Relaxed structures from a DFT study of the reaction H2O* → OH* + H* on Mo(110) precovered with 1.7 PhEt per nm²

They can include metastable forms and reference structures, such as a clean host or a free molecule. Learned potentials proposed many of the starting structures, and made any amorphous part.

A slab (C24H30Mo100), relaxed in rev-vdW-DF2 with the first 50 atoms held:
154
Lattice="13.6343 0 0 -4.5448 12.8545 0 0 0 25" pbc="T T F"
Mo 0 0 6
Mo 2.727 0 6
Mo 5.454 0 6
Mo 8.181 0 6
Mo 10.907 0 6
Mo -0.909 2.571 6
Mo 1.818 2.571 6
Mo 4.545 2.571 6
Mo 7.272 2.571 6
Mo 9.998 2.571 6
Mo -1.818 5.142 6
Mo 0.909 5.142 6
Mo 3.636 5.142 6
Mo 6.363 5.142 6
Mo 9.089 5.142 6
Mo -2.727 7.713 6
Mo 0 7.713 6
Mo 2.727 7.713 6
Mo 5.454 7.713 6
Mo 8.181 7.713 6
Mo -3.636 10.284 6
Mo -0.909 10.284 6
Mo 1.818 10.284 6
Mo 4.545 10.284 6
Mo 7.272 10.284 6
Mo 0.909 1.286 8.226
Mo 3.636 1.286 8.226
Mo 6.363 1.286 8.226
Mo 9.089 1.286 8.226
Mo 11.816 1.286 8.226
Mo 0 3.856 8.226
Mo 2.727 3.856 8.226
Mo 5.454 3.856 8.226
Mo 8.181 3.856 8.226
Mo 10.907 3.856 8.226
Mo -0.909 6.427 8.226
Mo 1.818 6.427 8.226
Mo 4.545 6.427 8.226
Mo 7.272 6.427 8.226
Mo 9.999 6.427 8.226
Mo -1.818 8.998 8.226
Mo 0.909 8.998 8.226
Mo 3.636 8.998 8.226
Mo 6.363 8.998 8.226
Mo 9.089 8.998 8.226
Mo -2.727 11.569 8.226
Mo 0 11.569 8.226
Mo 2.727 11.569 8.226
Mo 5.454 11.569 8.226
Mo 8.181 11.569 8.226
Mo 2.714 0.017 10.448
Mo 8.197 0.003 10.446
Mo 1.822 2.571 10.439
Mo 3.64 5.14 10.448
Mo 9.091 5.145 10.444
Mo -2.722 7.717 10.448
Mo 0.005 7.699 10.445
Mo 1.829 10.283 10.434
Mo 7.268 10.274 10.431
Mo 9.089 12.85 10.441
Mo -0.905 2.568 10.461
Mo 4.545 2.567 10.465
Mo 7.271 2.569 10.46
Mo 9.98 2.581 10.461
Mo 0.923 5.131 10.456
Mo 6.38 5.131 10.462
Mo -1.82 5.151 10.461
Mo 2.717 7.715 10.461
Mo 5.45 7.717 10.463
Mo 8.199 7.709 10.465
Mo -0.916 10.286 10.475
Mo 4.542 10.29 10.457
Mo 9.98 10.289 10.466
Mo 6.373 12.842 10.465
Mo 0.923 12.853 10.459
Mo 9.085 1.24 12.574
Mo 3.648 1.276 12.589
Mo 6.355 1.285 12.579
Mo 11.77 1.314 12.582
Mo 5.415 3.846 12.573
Mo 0.022 3.862 12.582
Mo 2.731 3.853 12.59
Mo 10.936 3.851 12.647
Mo -0.859 6.424 12.55
Mo 1.854 6.409 12.596
Mo 4.561 6.394 12.583
Mo -1.81 8.978 12.565
Mo 6.374 9.001 12.56
Mo 9.098 9.028 12.565
Mo 5.465 11.541 12.582
Mo -0.032 11.583 12.581
Mo 0.911 1.267 12.693
Mo 7.26 6.416 12.661
Mo 10.012 6.46 12.706
Mo 0.931 8.994 12.679
Mo 2.735 11.542 12.67
Mo 8.184 11.579 12.689
Mo 8.193 3.848 12.751
Mo 3.666 8.978 12.758
Mo -2.693 11.552 12.752
C 12.948 0.509 14.585
C 1.02 10.654 14.578
C 1.755 0.297 14.844
H 12.058 1.135 14.836
C 9.793 3.928 14.757
C 7.693 5.227 14.763
C 10.576 5.16 14.788
C 8.476 6.462 14.778
C 2.093 8.454 14.838
H 0.124 11.268 14.831
C 0.601 1.167 14.864
C 9.908 6.423 14.931
C 3.401 9.084 14.947
C 0.87 9.22 14.859
C 3.476 10.53 14.909
C 9.397 11.118 14.89
C 2.293 11.331 14.85
C -2.908 11.702 14.941
C 8.227 11.94 14.876
C 8.352 3.94 14.958
H 8.503 1.104 15.119
H 10.307 3.022 15.093
H 11.61 5.1 15.138
H 7.976 7.373 15.123
H 2.705 0.729 15.19
H 6.672 5.287 15.156
H 2.03 7.405 15.162
H -1.265 9.109 15.153
H 9.298 10.083 15.238
H -0.114 3.151 15.283
H 4.401 10.993 15.271
H 7.303 11.582 15.334
H 2.281 12.315 15.321
H 10.425 7.257 15.406
H 4.213 8.525 15.418
H -0.385 7.612 15.508
H -2.121 11.151 15.46
H 6.654 2.813 15.618
H 1.611 2.912 15.597
C -0.334 8.711 15.619
C 0.623 2.429 15.697
C 7.703 2.971 15.932
C 8.404 1.628 16.095
H 9.412 1.733 16.524
H 7.829 0.97 16.762
H 7.659 3.464 16.923
C -0.306 9.095 17.105
C 0.306 2.165 17.175
H -0.28 10.188 17.232
H 12.942 1.715 17.292
H 1.039 1.47 17.614
H -1.193 8.711 17.631
H 0.589 8.68 17.594
H 0.329 3.099 17.756
